r²SCAN run on tetragonal Ta2Mo3 in I4/mmm, no. 139 finished: shear modulus = 100 GPa, Young's modulus = 264 GPa
r²SCAN run on tetragonal AlSi2 in I41/amd, no. 141 finished: shear modulus = 29 GPa, Young's modulus = 77 GPa
GGA-PBEsol run on orthorhombic AlWO4 in Pmn21, no. 31 finished: shear modulus = 71 GPa, Young's modulus = 179 GPa
r²SCAN run on L12 Cu3Zn finished: shear modulus = 50 GPa, Young's modulus = 136 GPa
r2SCAN+rVV10 run on tetragonal MgAl2SiP4 in I-42m, no. 121 finished: shear modulus = 44 GPa, Young's modulus = 114 GPa
r²SCAN run on orthorhombic Ba4Ca2NdAgHf8O24 in Pmm2, no. 25 finished: shear modulus = 95 GPa, Young's modulus = 240 GPa
r²SCAN run on tetragonal Si2BAsO8 in P-4, no. 81 finished: shear modulus = 36 GPa, Young's modulus = 82 GPa
r²SCAN run on NiPt2Se3 in P42/mbc finished: shear modulus = 34 GPa, Young's modulus = 94 GPa
r²SCAN run on indium monotelluride-II finished: shear modulus = 15 GPa, Young's modulus = 41 GPa
r²SCAN run on orthorhombic Fe2Ga in Cmmm, no. 65 finished: shear modulus = 50 GPa, Young's modulus = 135 GPa
r²SCAN run on Sr18NiTi8O36 in Fmmm finished: shear modulus = 82 GPa, Young's modulus = 205 GPa
r2SCAN+rVV10 run on trigonal AgBi5Te2 in P-3m1, no. 164 finished: shear modulus = 17 GPa, Young's modulus = 45 GPa